DFT results

Tl2NiMnO6 (P21/c) by GGA-PBE → magnetic moment 0.0 Bohr magnetons per atom
Ca2N2Sr (C2/m) by r²SCAN → average volume per atom 19 Å3/atom
Mn(OH)Br (P3m1) by r2SCAN+rVV10 → magnetic moment 0.0 Bohr magnetons per atom
Ag2K4Te (R-3m) by HSE → formation energy -0.3 eV atom⁻¹
Cs2CuAuBr6 (P4/mmm) by HSE → computed band gap 0.0 eV
potassium dioxide (Immm) by r2SCAN+rVV10 → crystal density 2.42 g/cm³, energy relative to the most stable decomposition products -67 meV atom⁻¹, energy of cohesion 3.20 eV atom⁻¹; vs experimental value: KO2 (I4/mmm): density 2.158 g/cm³ (293 K)
B2O7Si2 (P-3) by r²SCAN → magnetic moment 0.0 Bohr magnetons per atom
zincblende cobalt monoxide (F-43m) by r2SCAN+U → formation energy -1.2 eV atom⁻¹; vs experimental value: CoO (cubic, Fm-3m): formation enthalpy -237.9 kJ/mol, or -1.233 eV/atom (298.15 K)
Ca2Ge3Pd (P6/mmm) by GGA-PBE → computed band gap 0.0 eV
Ba2BeLi2O14Si5 (P21) by r²SCAN → average volume per atom 12 Å3/atom
As4Fe3Ni4 (P-43m) by r²SCAN → crystal density 7.01 g/cm³, energy relative to the most stable decomposition products 71 meV atom⁻¹, energy of cohesion 4.16 eV atom⁻¹, DOS at EF 0.20 per eV per atom
Ga4Ni3Pt (R3) by r²SCAN → formation energy -0.5 eV atom⁻¹